crystal & symmetry & functional & result \\
\hline
trigonal CuRhSrH$_6$ & P312, trigonal & r²SCAN & ab-plane effective electron mass 0.72 mₑ; electron effective mass along the c axis 0.75 mₑ \\
tetragonal EuCa$_2$NaF$_8$ & I4/mmm, tetragonal & r²SCAN & ab-plane effective electron mass 33 mₑ \\
C3H6N8O & P21/c & r2SCAN+rVV10 & m$_e$* along b 21 mₑ; electron mass 2° off the c-axis 49 mₑ \\
monoclinic SrLi$_2$Cs$_2$Br$_6$ & C2/m, monoclinic & r2SCAN+rVV10 & effective electron mass at 4° to the ab-plane normal 0.36 mₑ; electron effective mass along a direction 4° from [100] 0.41 mₑ; m$_e$* along b 0.42 mₑ \\
tetragonal AlRbTe$_2$ & I4/mcm, tetragonal & r2SCAN+rVV10 & ab-plane effective electron mass 0.39 mₑ; electron effective mass along the c axis 0.36 mₑ \\
C9H12O5 & P21 & r2SCAN+rVV10 & electron effective mass m$_e$* along the a direction 1.8 mₑ; m$_e$* along b 2.2 mₑ \\
monoclinic Ca$_6$PN$_2$Br$_3$ & C2/m, monoclinic & r²SCAN & electron effective mass at 16° from [10$\bar{1}$] 0.60 mₑ; electron effective mass at 11° from [101] 0.67 mₑ; m$_e$* along b 0.69 mₑ \\
monoclinic Pb$_2$InTaO$_6$ (lead indium tantalate) & C2/m, monoclinic & r²SCAN & electron effective mass perpendicular to the bc plane 0.23 mₑ; m$_e$* along b 0.38 mₑ; electron effective mass along the c axis 0.52 mₑ \\